First-principles data

Within HISS, hydrogen-occupied oxygen vacancy (one H) in a-In-Ga-Zn-O, metal atomic ratio In:Ga:Zn = 1:4:1 (averaged across sites) (remark: a learned potential made the glass; not checked against measurements; leaves out levels buried in the valence band, so may be too shallow; some of its traps are shallow in r2SCAN, and may ionise in a larger cell) is found to have a position of the filled Kohn-Sham defect state relative to the CBM, q = -1 of -1.79 eV.
Within DFT-HSE06, single hydrogen atom at an oxygen vacancy site in a-InGaZnO$_4$ (site-averaged (4 sites) with 3 In + 1 Ga in the surrounding shell) (remark: a learned potential made the glass; not checked against measurements; leaves out levels buried in the valence band; some of its traps are shallow in r2SCAN, and may ionise in a larger cell) is found to have a position of the filled Kohn-Sham defect state relative to the CBM, q = -1 of -0.99 eV.
an O vacancy holding one H in amorphous Ga-Zn oxide (Ga:Zn = 1:2) (mean over sites) was studied in DFT-HSE06 (remark: a learned potential made the glass; not checked against measurements; leaves out levels buried in the valence band, so may be too shallow; some of its traps are shallow in r2SCAN, and may ionise in a larger cell), where its position of the filled Kohn-Sham defect state relative to the CBM, q = -1 equals -1.23 eV.
an O vacancy in amorphous In-Zn oxide (In:Zn = 1:1) (mean over 6 sites with 1 In + 3 Zn around the O site) was studied in DFT-HSE06 (remark: a learned potential made the glass; probably too shallow; leaves out levels buried in the valence band; some of its traps are shallow in r2SCAN, and may ionise in a larger cell), where its position of the filled Kohn-Sham defect state relative to the CBM, q = 0 equals -0.86 eV.
an O vacancy in amorphous In-Ga-Zn oxide (In:Ga:Zn = 3:2:1) (mean over 3 sites with 2 In + 2 Ga around the O site) was studied in DFT-HSE06 (remark: a learned potential made the glass; probably too shallow; leaves out levels buried in the valence band; some of its traps are shallow in r2SCAN, and may ionise in a larger cell), where its position of the filled Kohn-Sham defect state relative to the CBM, q = 0 equals -1.12 eV.
Within HISS, an O vacancy holding one H in amorphous In-Ga oxide (In:Ga = 1:1) (mean over sites) (remark: a learned potential made the glass; not checked against measurements; leaves out levels buried in the valence band, so may be too shallow; some of its traps are shallow in r2SCAN, and may ionise in a larger cell) is found to have a position of the filled Kohn-Sham defect state relative to the CBM, q = -1 of -1.59 eV.
Within HISS, missing oxygen atom in amorphous Ga-Zn oxide with an Ga-to-Zn atomic ratio of 2:1 (averaged across sites) (remark: a learned potential made the glass; leaves out levels buried in the valence band, so may be too shallow) is found to have a position of the filled Kohn-Sham defect state relative to the CBM, q = 0 of -3.01 eV.
Within DFT-HSE06, an O vacancy capturing one H in amorphous Ga-Zn-O (Ga:Zn = 1:1) (site-averaged (9 sites) with 2 Ga + 1 Zn in the surrounding shell) (remark: a learned potential made the glass; not checked against measurements; leaves out levels buried in the valence band; some of its traps are shallow in r2SCAN, and may ionise in a larger cell) is found to have a position of the filled Kohn-Sham defect state relative to the CBM, q = -1 of -1.75 eV.
Within DFT-HSE06, V_O in amorphous In-Ga-Zn-O (In:Ga:Zn = 10:1:1 at. ratio) (4 sites averaged, 2 In and 1 Ga around the O site) (remark: a learned potential made the glass; probably too shallow; leaves out levels buried in the valence band; some of its traps are shallow in r2SCAN, and may ionise in a larger cell) is found to have a position of the filled Kohn-Sham defect state relative to the CBM, q = 0 of -1.10 eV.
V_O in amorphous In-Ga-Zn-O (In:Ga:Zn = 1:2:1 at. ratio) (averaged across sites) was studied in DFT-HSE06 (remark: a learned potential made the glass; probably too shallow; leaves out levels buried in the valence band, so may be too shallow), where its position of the filled Kohn-Sham defect state relative to the CBM, q = 0 equals -1.76 eV.
Within DFT-HSE06, an O vacancy capturing one H in amorphous In-Zn-O (In:Zn = 1:3) (averaged across sites) (remark: a learned potential made the glass; not checked against measurements; leaves out levels buried in the valence band, so may be too shallow; some of its traps are shallow in r2SCAN, and may ionise in a larger cell) is found to have a position of the filled Kohn-Sham defect state relative to the CBM, q = -1 of -0.56 eV.
Within HSE06 (relaxed in HSE06), missing oxygen atom in amorphous In-Zn oxide with an In-to-Zn atomic ratio of 1:5 (averaged across sites) (remark: a learned potential made the glass; probably too shallow; leaves out levels buried in the valence band, so may be too shallow; some of its traps are shallow in r2SCAN, and may ionise in a larger cell) is found to have a position of the filled Kohn-Sham defect state relative to the CBM, q = 0 of -0.97 eV.
an O vacancy holding one H in amorphous In-Ga-Zn oxide (In:Ga:Zn = 3:1:1) (mean over sites) was studied in DD-PBE0 (remark: a learned potential made the glass; not checked against measurements; leaves out levels buried in the valence band, so may be too shallow; some of its traps are shallow in r2SCAN, and may ionise in a larger cell), where its position of the filled Kohn-Sham defect state relative to the CBM, q = -1 equals -1.39 eV.
Within DD-PBE0, a-Ga$_2$O$_3$ with interstitial H (averaged across sites) (remark: a learned potential made the glass; not checked against measurements; leaves out levels buried in the valence band, so may be too shallow; some of its traps are shallow in r2SCAN, and may ionise in a larger cell) is found to have a filled Kohn-Sham defect level relative to the conduction band minimum (charge -1, as a hydroxyl beside two trapped electrons) of -3.15 eV.
Within HISS, an O vacancy holding one H in amorphous In2O3 (mean over sites) (remark: a learned potential made the glass; not checked against measurements; only 7 of 21 sites gave a value; leaves out levels buried in the valence band, so may be too shallow; some of its traps are shallow in r2SCAN, and may ionise in a larger cell) is found to have a position of the filled Kohn-Sham defect state relative to the CBM, q = -1 of -0.80 eV.
missing oxygen atom in amorphous In-Ga oxide with an In-to-Ga atomic ratio of 1:2 (averaged across sites) was studied in DD-PBE0 (remark: a learned potential made the glass; may be too deep; leaves out levels buried in the valence band, so may be too shallow; some of its traps are shallow in r2SCAN, and may ionise in a larger cell), where its position of the filled Kohn-Sham defect state relative to the CBM, q = 0 equals -2.67 eV.
V_O in amorphous In-Ga-Zn-O (In:Ga:Zn = 1:1:2 at. ratio) (averaged across sites) was studied in DD-PBE0 (remark: a learned potential made the glass; may be too deep; leaves out levels buried in the valence band, so may be too shallow; some of its traps are shallow in r2SCAN, and may ionise in a larger cell), where its position of the filled Kohn-Sham defect state relative to the CBM, q = 0 equals -2.38 eV.
hydrogen interstitial defect in amorphous In-Ga-Zn oxide of metal composition In:Ga:Zn = 2:1:3 (averaged across sites) was studied in DD-PBE0 (remark: a learned potential made the glass; not checked against measurements; leaves out levels buried in the valence band, so may be too shallow; some of its traps are shallow in r2SCAN, and may ionise in a larger cell), where its filled Kohn-Sham defect level relative to the conduction band minimum (charge -1, as a hydroxyl beside two trapped electrons) equals -1.41 eV.
Within DFT-HSE06, an O vacancy in amorphous In-Zn oxide (In:Zn = 1:2) (mean over 4 sites with 1 In + 3 Zn around the O site) (remark: a learned potential made the glass; probably too shallow; leaves out levels buried in the valence band; some of its traps are shallow in r2SCAN, and may ionise in a larger cell) is found to have a position of the filled Kohn-Sham defect state relative to the CBM, q = 0 of -0.94 eV.
Within HISS, H_i defect in amorphous In-Ga oxide, cation ratio In:Ga = 3:1 (averaged across sites) (remark: a learned potential made the glass; not checked against measurements; leaves out levels buried in the valence band, so may be too shallow; some of its traps are shallow in r2SCAN, and may ionise in a larger cell) is found to have a filled Kohn-Sham defect level relative to the conduction band minimum (charge -1, as a hydroxyl beside two trapped electrons) of -1.14 eV.
hydrogen interstitial defect in amorphous In-Ga-Zn oxide of metal composition In:Ga:Zn = 3:1:2 (averaged across sites) was studied in DD-PBE0 (remark: a learned potential made the glass; not checked against measurements; leaves out levels buried in the valence band, so may be too shallow; some of its traps are shallow in r2SCAN, and may ionise in a larger cell), where its filled Kohn-Sham defect level relative to the conduction band minimum (charge -1, as a hydroxyl beside two trapped electrons) equals -1.27 eV.
Within DFT-HSE06, V_O in amorphous In-Ga-Zn-O (In:Ga:Zn = 1:3:6 at. ratio) (12 sites averaged, 1 Ga and 3 Zn around the O site) (remark: a learned potential made the glass; probably too shallow; leaves out levels buried in the valence band; some of its traps are shallow in r2SCAN, and may ionise in a larger cell) is found to have a position of the filled Kohn-Sham defect state relative to the CBM, q = 0 of -1.59 eV.
Within DFT-HSE06, an O vacancy holding one H in amorphous In-Ga-Zn oxide (In:Ga:Zn = 2:1:2) (mean over sites) (remark: a learned potential made the glass; not checked against measurements; leaves out levels buried in the valence band, so may be too shallow; some of its traps are shallow in r2SCAN, and may ionise in a larger cell) is found to have a position of the filled Kohn-Sham defect state relative to the CBM, q = -1 of -0.78 eV.
Within DFT-HSE06, H_i defect in amorphous Ga-Zn oxide, cation ratio Ga:Zn = 5:1 (averaged across sites) (remark: a learned potential made the glass; not checked against measurements; leaves out levels buried in the valence band, so may be too shallow; some of its traps are shallow in r2SCAN, and may ionise in a larger cell) is found to have a filled Kohn-Sham defect level relative to the conduction band minimum (charge -1, as a hydroxyl beside two trapped electrons) of -1.99 eV.